Computed values

Formula; Symmetry; Theory; Shear modulus [GPa]; Young's modulus [GPa]
TlLa6Hf10Se6S20; C2/m; r²SCAN; 19; 48
Pd9B; P-31m; r²SCAN; 43; 119
Sc2ZrN3; P-3m1; r²SCAN; 174; 416
MgHgTe2; F-43m; r2SCAN+rVV10; 13; 35
V5B6; I41/amd; r²SCAN; 252; 587
Mn3SnBi; Pnma; r2SCAN+rVV10; 33; 80
Cs3Sc7S12; P31m; r2SCAN+rVV10; 36; 89
SrCuInS3; Cmcm; r2SCAN+rVV10; 24; 63
Mg2Co12Ni8AlB6; F-43m; r²SCAN; 106; 271
Sn3Se4; R-3m; r2SCAN+rVV10; 14; 37
K5As4; P21/c; GGA-PBEsol; 5; 14
Hf7Al3B20; P6/mmm; GGA-PBEsol; 163; 395